As measured, unstrained BN (h-BN, P63/mmc) has a thermal conductivity of 602 W/(m K) (in the basal plane, 298 K, trilayer, uncertainty 247). As measured, unstrained BN (zincblende, F-43m) has a thermal conductivity of 7.6 W/(cm K) (298 K). We ran r²SCAN+rVV10 on rhombohedral BN (uniaxially strained by +1% along [11-20]) and found that its lowest q = 0 optical phonon frequency ν_opt (minus sign if imaginary) is 763.3 cm⁻¹, its κl,avg (300 K) is 317.1 W/mK, its lattice contribution to the thermal conductivity normal to the c axis at 300 K is 469.7 W/mK and its orientation-averaged phonon thermal conductivity at 300 K for isotopically pure material is 376.6 W/mK.
When Ba2AuP (space group R-3m) is calculated with DFT (r2SCAN), the lowest q = 0 optical phonon frequency ν_opt (minus sign if imaginary) is 54.07 cm⁻¹, the κl,avg (300 K) is 1.209 W/mK, the lattice contribution to the thermal conductivity normal to the c axis at 300 K is 1.325 W/mK, the κL along the c axis at 300 K is 0.978 W/mK and the orientation-averaged phonon thermal conductivity at 300 K for isotopically pure material is 1.210 W/mK.